DFT results

Crystal	System	Theory	Remark	Result
amorphous In-Ga-Zn-O (In:Ga:Zn = 1:3:2)	O atom (of a hydroxyl; neighbours Zn at 1.91 Å (which has 4 O), Zn at 2.01 Å (4 O), Zn at 2.09 Å (5 O); H at 0.993 Å; 0.99 Å from the defect) at interstitial H (charge +1; as a hydroxyl; nearest metals Ga at 2.3 Å, Zn at 2.4 Å, Zn at 2.4 Å, Ga at 2.7 Å and Zn at 2.7 Å)	HSE06 ΔSCF on r2SCAN geometries	a learned potential made the glass; without the cell's charged background, about 0.2 eV higher per unit of positive charge	core-electron binding energy shift ΔCEBE of O 1s from the O mean in the defect-free film 0.53 eV
hexagonal lanthanum(III) oxide	Si on the La site adjacent to an interstitial H atom, charge state 0	DFT-r2SCAN	-	net Bader charge of one oxygen atom located 0.7 Å from the centre of the defect -1.55 e; net Bader charge of one lanthanum atom located 2.0 Å from the centre of the defect 2.07 e; net Bader charge of one oxygen atom located 2.5 Å from the centre of the defect -1.53 e; 2-atom average of the La net atomic charge (Bader) at 2.5 Å from the defect center 2.09 e; 2-atom average of the O net atomic charge (Bader) at 2.8 Å from the defect center -1.36 e; 2-atom average of the O net atomic charge (Bader) at 3.3 Å from the defect center -1.56 e
amorphous In2O3	In atom (with a share of the trapped electrons; neighbours O at 2.08, 2.13, 2.17 and 2.59 Å; nearest metal In at 2.89 Å; 1.43 Å from the defect) at an O vacancy with one H 3.3 Å away (charge -1; as H on metal; the missing O was bonded to 3 In; the metals nearest to the vacant site are In at 1.4 Å, In at 1.9 Å, In at 2.3 Å, In at 3.1 Å and In at 3.8 Å)	LAK ΔSCF on r2SCAN geometries	not checked against measurements; a learned potential made the glass; metals trap two of the electrons, and in HSE06 such forms are almost never as stable as charge +1; without the cell's charged background, about 0.2 eV higher per unit of positive charge	core-electron binding energy shift ΔCEBE of In 3d from the In mean in the defect-free film -0.10 eV
amorphous In-Ga-Zn-O (In:Ga:Zn = 3:1:1)	O atom (bonded to 3 In at 2.10 to 2.16 Å), non-defective cell, melt-quench realization 8	LAK on r2SCAN geometries	such values missed their lab check; a learned potential made the glass	¹⁷O quadrupolar coupling constant C_Q 4.39 MHz
a-In-Zn-O (cation ratio In:Zn = 1:3)	O atom (bonded to 1 In and 2 Zn; to 1 In and 3 Zn without the defect; 3.80 Å from the defect) at interstitial H (charge +1; as a hydroxyl; nearest metals Zn at 2.3 Å, Zn at 2.4 Å, Zn at 2.5 Å, Zn at 2.8 Å and In at 3.3 Å)	DFT-r2SCAN	not checked against measurements; a learned potential made the glass; includes a lasting rearrangement of the glass; without the cell's charged background, about 0.2 eV higher per unit of positive charge; with the core hole its sign may differ	O 1s BE shift (initial state only) vs. mean O BE of the defect-free film -0.47 eV; change in the atom's initial-state O 1s binding energy on introducing the defect -0.06 eV
α-In2Se3-type In2SSe2 monolayer ordered S-In-Se-In-Se upward	AbBaC polar variant, separately relaxed lattice constant, reference polar form with tetrahedral metal at the bottom	DFT (LDA)	not checked against measurements	energy relative to the polar form 6.32 meV per 5-atom cell
amorphous In-Ga-Zn oxide (In:Ga:Zn = 1:1:4)	Ga atom (bonded to 4 O; 2.88 Å from the defect) at interstitial H (charge -1; as a hydroxyl; nearest metals Zn at 2.3 Å, Zn at 2.5 Å, Zn at 2.5 Å, Zn at 2.6 Å and Ga at 2.9 Å)	HSE06 on r2SCAN geometries	such values missed their lab check; a learned potential made the glass; it may ionize in a larger cell; metals trap two of the electrons, and in HSE06 such forms are almost never as stable as charge +1; includes a lasting rearrangement of the glass	⁷¹Ga quadrupolar coupling constant C_Q 27.9 MHz
alpha-quartz silicon(IV) oxide	S on the O site adjacent to an interstitial Na atom, most stable configuration of each charge state	DD-r2SCAN	depends on the cell's size; not checked against measurements	lowest of the three principal elastic dipole components, charge -1, Fermi level pinned to the VBM (positive = lattice dilation) 4.0 eV; intermediate principal double-force moment of the defect (elastic dipole, positive = expansive), charge -1, Fermi level at the top of the valence band 8.8 eV; elastic dipole tensor, max. principal value (q = -1, E_F at VBM, > 0 for expansion) 17.2 eV